Compound & Theory & Remark & Result \\
\hline
gas-phase reaction InMe2(NHiPr) → InHMe2 + HN=CMe2 & ωB97M-V//PBE0-D3(BJ) & not checked against measurements & ΔH_298K for the reaction 94.2 kJ mol⁻¹; free energy change ΔG for the reaction at 298 K, 1 bar 43 kJ mol⁻¹; free energy change ΔG for the reaction at 500 K, 1 bar 6 kJ mol⁻¹; free energy change ΔG for the reaction at 700 K, 1 bar -32 kJ mol⁻¹ \\
gas-phase reaction CH3CHCO → CH2CHCO + H & optB88-vdW//PBE0-D3(BJ) & not checked against measurements & ΔH_298K of reaction 361.5 kJ mol⁻¹ \\
exchange reaction TiI₄(g) + BCl₃(g) → TiClI₃(g) + BCl₂I(g) & CCSD(T)//ωB97X-D3(BJ) & not checked against measurements & 298 K reaction enthalpy 22.0 kJ mol⁻¹ \\
gas-phase reaction Ir(EtCp)(C2H4)2 + H2 → IrH(C2H4)2 + EtCpH & ωB97M-V//PBE0-D3(BJ) & not checked against measurements & ΔH_298K for the reaction 199.8 kJ mol⁻¹; free energy change ΔG for the reaction at 298 K, 1 bar 175 kJ mol⁻¹; free energy change ΔG for the reaction at 500 K, 1 bar 158 kJ mol⁻¹; free energy change ΔG for the reaction at 700 K, 1 bar 142 kJ mol⁻¹ \\